Simulation summary

- PtZn<sub>2</sub>Ga [C2/m]: r2SCAN meta-GGA field gradient Vzz (Pt) -6.22 ×10²¹ V/m², field gradient's asymmetry (Pt) 0.19
- Hf<sub>4</sub>IrAs [P4/mcc]: r2SCAN meta-GGA quadrupole coupling size (Ir) 413 MHz, highest NQR line (Ir) 206 MHz
- ZnBeTe<sub>2</sub> [Pmn2<sub>1</sub>], Be<sub>i</sub>: r2SCAN+rVV10 with HSE06 band edges zero phonon line (electron capture at charge +1) 1.65 eV, relaxation energy (electron capture at charge +1) 0.16 eV, mean phonon energy (electron capture at charge +1) 37 meV, emission peak if radiative (electron capture at charge +1) 1.49 eV, emission width at 300 K (electron capture at charge +1) 0.23 eV
- GeNbSe4 [P21]: r2SCAN+rVV10 shifted to the HSE06 gap refractive index at 589 nm (perpendicular to the ab plane) 2.99, refractive index at 589 nm (along b) 3.43, refractive index at 589 nm (along a) 3.96
- Dy<sub>3</sub>Os [Pnma]: r2SCAN meta-GGA field gradient Vzz (Os) 14.0 ×10²¹ V/m², field gradient's asymmetry (Os) 0.08, quadrupole coupling size (Os) 292 MHz, highest NQR line (Os) 146 MHz
- KErO<sub>2</sub> [R-3m], Cl<sub>O</sub>, in the growth that favours it most: r2SCAN with HSE06 band edges (remark: further charges may be stable) formation energy with Fermi level in mid gap 1.58 eV
- 3C-SiC (001) contacted by PtSn<sub>4</sub>: r2SCAN meta-GGA interface energy 1.19 J/m²
- Y<sub>5</sub>Ir<sub>4</sub>Pd [P4/mmm]: r2SCAN meta-GGA universal anisotropy index 1.2
- CsRbAu<sub>2</sub>Se<sub>2</sub> [Amm2], 197Au Mössbauer spectrum: r2SCAN+rVV10 quadrupole splitting (Au) -5.23 mm/s, field gradient Vzz (Au) -49.2 ×10²¹ V/m², field gradient's asymmetry (Au) 0.12
- Fr2CrS2 [Ibam]: r2SCAN + SOC orbital moments (spins along c, Cr) -0.018 μB
- MoMn<sub>4</sub>Zn [F-43m]: r2SCAN meta-GGA Curie Weiss temperature -353 K
- Hf<sub>2</sub>IrB<sub>2</sub> [P4/mbm], 193Ir Mössbauer spectrum: r2SCAN meta-GGA quadrupole splitting (Ir) 1.35 mm/s, field gradient Vzz (Ir) 8.76 ×10²¹ V/m², field gradient's asymmetry (Ir) 0.00
- LiBaAuS2 [P2/c]: r2SCAN+rVV10 field gradient Vzz (Au) -56.4 ×10²¹ V/m², field gradient's asymmetry (Au) 0.16, quadrupole coupling size (Au) 746 MHz, highest NQR line (Au) 374 MHz
- HfZrFeCu [F-43m]: r2SCAN meta-GGA Curie temperature 423 K
- BaCuIrO6 [C2], Ir-193 Moessbauer spectrometry: r2SCAN meta-GGA quadrupole splitting (Ir) 4.46 mm/s, field gradient Vzz (Ir) 28.3 ×10²¹ V/m², field gradient's asymmetry (Ir) 0.37
- HgGaAlS<sub>4</sub> [I-4]: r2SCAN meta-GGA field gradient Vzz (Hg) 9.41 ×10²¹ V/m², field gradient's asymmetry (Hg) 0.00, quadrupole coupling size (Hg) 88.0 MHz, highest NQR line (Hg) 44.0 MHz
- Rb<sub>6</sub>HgSe<sub>4</sub> [P6<sub>3</sub>mc]: r2SCAN+rVV10 field gradient Vzz (Hg) 2.15 ×10²¹ V/m², field gradient's asymmetry (Hg) 0.00, quadrupole coupling size (Hg) 20.1 MHz, highest NQR line (Hg) 10.0 MHz
- Ni3IrGa2 [P2/m]: r2SCAN meta-GGA field gradient Vzz (Ir) -6.87 ×10²¹ V/m², field gradient's asymmetry (Ir) 0.28, quadrupole coupling size (Ir) 136 MHz, highest NQR line (Ir) 68.7 MHz
- SrAlOsO<sub>6</sub> [P312]: r2SCAN meta-GGA field gradient Vzz (Os) -34.8 ×10²¹ V/m², field gradient's asymmetry (Os) 0.10, quadrupole coupling size (Os) 723 MHz, highest NQR line (Os) 362 MHz
- NiMn3Am4O12 [P-1]: r2SCAN+U spin polarisation at Fermi level 41 %
- Ti<sub>5</sub>CuGa<sub>3</sub> [P6<sub>3</sub>/mcm]: r2SCAN meta-GGA Neel temperature 109 K, mean field temperature 171 K, magnon bandwidth 152 meV
- LiIrCl<sub>6</sub> [C2]: r2SCAN+rVV10 states at Fermi level with spin-orbit coupling 0.16 per eV per atom
- Cu(O<sub>2</sub>)F<sub>3</sub> [P2/m]: r2SCAN+rVV10 shifted to the HSE06 gap refractive index at 589 nm 1.32
- Zn<sub>3</sub>(AsO<sub>4</sub>)<sub>2</sub>·4H<sub>2</sub>O [P-1], at 300 K: r2SCAN meta-GGA four phonon percent of heat carrying phonons scattering 9, tunnelling percent of conductivity 12
- Y3Co2Cu [P4/mmm]: r2SCAN + SOC magnetic anisotropy constant -0.071 MJ/m³, magnetic anisotropy energy -0.027 meV per magnetic atom
- Ga<sub>4</sub>TiO<sub>8</sub> [C2/m], Ti<sub>Ga</sub>, site 4i at 0.24 0 0.64, in the growth that favours it most: r2SCAN with HSE06 band edges (remark: further charges may be stable) formation energy with Fermi level at valence band top (charge 0) 0.16 eV
- 3R-MoSe<sub>2</sub>, Mo<sub>i</sub>: r2SCAN+rVV10 with HSE06 band edges transition level above valence band (+3/+2) 0.03 eV, transition level above valence band (+2/+1) 0.38 eV
- BaIrBi2 [Cmcm]: r2SCAN+rVV10 quadrupole coupling size (Ir) 57.1 MHz, highest NQR line (Ir) 31.7 MHz
- SrC2-II [C2/c], holes: HSE06 + SOC Seebeck coefficient at 600 K (doping 1e+18 per cm³) 837 μV/K, Seebeck coefficient at 600 K (doping 1e+19 per cm³) 639 μV/K, Seebeck coefficient at 600 K (doping 1e+20 per cm³) 441 μV/K, Seebeck coefficient at 600 K (doping 1e+21 per cm³) 245 μV/K
- Cs<sub>3</sub>Ce<sub>3</sub>YS<sub>8</sub> [R-3m]: HSE06 hybrid DFT sizes of the largest moments within atomic spheres (Ce) 0.99 μB
- BaEr2CuO5 [Pnma]: r2SCAN0 formation energy -3.11 eV per atom
- scheelite ZrGeO<sub>4</sub>, Nb<sub>Zr</sub>, in the growth that favours it most: r2SCAN with HSE06 band edges formation energy with Fermi level at valence band top (charge +1) -2.83 eV, formation energy with Fermi level at valence band top (charge 0) 0.86 eV, formation energy with Fermi level at valence band top (charge -1) 5.99 eV